Au2Ta2Ge (I4/mmm, no. 139) by r2SCAN → theoretical bandgap 0.00 eV
AlTaCu2 (P3m1, no. 156) by r2SCAN → atomic volume 13.7 Å³ per atom
BiCa2O4 (Pbam, no. 55) by r2SCAN → atomic volume 14.3 Å³ per atom
AlGdO2 (P21/m, no. 11) by r2SCAN → formation energy per atom -2.83 eV atom⁻¹
alpha-PbO2-type manganese difluoride (001) surface by r2SCAN+U → surface energy 0.65 J/m^2
FeCr2P3 (010) surface (Pnma, no. 62) by r2SCAN → surface energy 1.69 J/m^2
Zr3MnN5 (P21/c, no. 14) by r2SCAN → theoretical bandgap 1.43 eV
Au2O3Se3S (P1, no. 1) by r2SCAN+rVV10 → density 6.71 g/cc, energy relative to competing phases -13 meV/atom, E_coh 3.61 eV atom⁻¹
AgLiGeO2 (P21/c, no. 14) by r2SCAN → formation energy per atom -1.49 eV atom⁻¹
Al3Zn5Cu2Ni8Ta2 (P-6m2, no. 187) by r2SCAN → rigidity modulus 40 GPa, Young's modulus (Y) 111 GPa
Li5SbSe (P63/mmc) by r2SCAN → formation energy per atom -1.00 eV atom⁻¹
AlPt2Mn2 (103) surface (I4/mmm, no. 139) by r2SCAN → surface energy 1.65 J/m^2
VThB4 (Cmmm, no. 65) by r2SCAN → atomic volume 11.0 Å³ per atom
Ni23B6 (Fm-3m), double counting: fixed, bands: pbesol, kelvin: 600 by PBEsol+DMFT at 600 K with a fixed double counting, paramagnetic → PM-state E_gap (DMFT) 0.0 eV, m*/m_DFT from DMFT 1.67, Sommerfeld coefficient γ per formula unit from DMFT 100.6 mJ/(mol K²), maximum single-axis long-lived local moment of the paramagnetic phase from DMFT 0.38 Bohr magnetons, largest DMFT instantaneous on-site magnetic moment (z component) 1.06 Bohr magnetons
Ni3Rh5 (P-6m2) by r2SCAN → density 11.13 g/cc, energy relative to competing phases 64 meV/atom, E_coh 5.08 eV atom⁻¹, DOS(EF) 1.31 per eV per atom
Cu5SeS4 (P-3m1, no. 164) by r2SCAN+rVV10 → atomic volume 17.3 Å³ per atom
Ta3C (P-1, no. 2) by r2SCAN → formation energy per atom -0.48 eV atom⁻¹
aluminium sulphide (Al2S3) (C2/m, no. 12), non-spin-polarized by r2SCAN+rVV10 → density 2.67 g/cc, E_coh 4.57 eV atom⁻¹; vs expt.: Al2S3 (P61): cohesive energy 4.59 eV per atom (heats of formation); Al2S3 (wurtzite): density 2550 kg/m³
CrB-type vanadium monoboride (Cmcm, no. 63) by r2SCAN → rigidity modulus 247 GPa, Young's modulus (Y) 577 GPa
MnLa2SrO6 (Pnma, no. 62) by r2SCAN+U (remark: the magnetic order is undecided) → net magnetization 0.00 μB per atom
Sr3RuO5 (P63/mmc) by r2SCAN → density 5.09 g/cc, energy relative to competing phases 302 meV/atom, E_coh 5.07 eV atom⁻¹, DOS(EF) 0.06 per eV per atom
FeRe (P4/nmm, no. 129) by r2SCAN → formation energy per atom 0.06 eV atom⁻¹
Li4O3 (C2/m, no. 12) by r2SCAN → theoretical Eg (direct) 4.28 eV
Sc3Zr3Si2P4S24Cl (P1) by r2SCAN+rVV10 → density 2.56 g/cc, energy relative to competing phases 40 meV/atom, E_coh 4.62 eV atom⁻¹
Ti3Mg2O8 (P63mc, no. 186) by r2SCAN → formation energy per atom -3.21 eV atom⁻¹
CuTb2O4 (Cmce, no. 64) by r2SCAN+U → formation energy per atom -3.06 eV atom⁻¹
MoLa2O6 (P-6, no. 174), non-spin-polarized by r2SCAN → formation energy per atom -2.96 eV atom⁻¹
rubidium polyphosphate (RbPO3) (C2/c, no. 15), (22-1) face by r2SCAN → surface energy 0.14 J/m^2
PtNiS2 (P4/mbm, no. 127) by r2SCAN+rVV10 → formation energy per atom -0.40 eV atom⁻¹
D019 WCo3 (P63/mmc), (10-11) surface by r2SCAN → WF 4.67 eV
Bi2PbAg2Ba2Te4 (R-3m, no. 166) by r2SCANh → theoretical bandgap 0.33 eV
Sm2NiGeRu2O12 (P312, no. 149) by HSE06 (remark: 4f levels left out) → theoretical bandgap 2.32 eV